DFT results

| compound | space group | expt. | theory | remark | ΔH_f [eV per atom] |
|---|---|---|---|---|---|
| TaNb3Sb4 | C2 | - | DFT-LDA | doubtful: it includes the strain energy of another functional's geometry | -0.2 |
| Ni₂Pt | #71 | - | GGA-PBEsol | - | -0.1 |
| MoCo₂ | #227 | - | r2SCAN meta-GGA | doubtful | 0.1 |
| In₃GaTe₂Se₂ | #22 | - | DFT-LDA | - | -0.3 |
| Zr₁₀MnSnAs₄ | #97 | - | GGA-PBE | - | -0.7 |
| VMn₂Al | #131 | - | r2SCAN meta-GGA | doubtful: it includes the strain energy of another functional's geometry | -0.3 |
| L12 TiRh₃ | - | - | r2SCAN meta-GGA | doubtful: it includes the strain energy of another functional's geometry | -0.7 |
| MoFe2Al | Fm-3m | - | GGA-PBEsol | not the ground state | -0.2 |
| ZrNb₂IrSi₄ | #6 | - | GGA-PBEsol | - | -0.6 |
| yttrium monoaluminate (YAlO₃) | #167 | YAlO3 (perovskite, Pnma): formation enthalpy = -1813.4 kJ/mol (298 K) | LAK | doubtful: it includes the strain energy of another functional's geometry | -3.6 |
| Na₂TaNbS₆ | #225 | - | GGA-PBE | - | -0.8 |
| Mo₃VS₄Se₄ | #156 | - | MACE-MPA-0 (machine-learned potential) | doubtful: it includes the strain energy of another functional's geometry | -0.7 |